DFT results

We ran r2SCAN+rVV10 on Cl$_6$KLiNp (P-31c, #163) and found that its hole mass (along c) is 36 m_e.

When BiN$_4$U$_3$ (P4/mmm, #123) is calculated with DFT (r2SCAN), the field gradient Vzz (Bi) is -39.9 ×10²¹ V/m², the field gradient's asymmetry (Bi) is 0.00, the quadrupole coupling size (Bi) is 407 MHz, the highest NQR line (Bi) is 67.8 MHz, the field gradient Vzz (N) is -0.88 ×10²¹ V/m² and the field gradient's asymmetry (N) is 0.45.